Compound & Space group & Theory & V/N [Å^3/atom] \\
\hline
Y3PtGa3Sn2 & P-62m & DFT-r2SCAN & 22.2 \\
CsAgCuCl$_{4}$ & P2$_{1}$/m & r2SCAN+U+rVV10 & 26.4 \\
V5B2As & I4/mcm & DFT-r2SCAN & 11.2 \\
MgGa$_{2}$Sn & P4/mmm & DFT-r2SCAN & 20.6 \\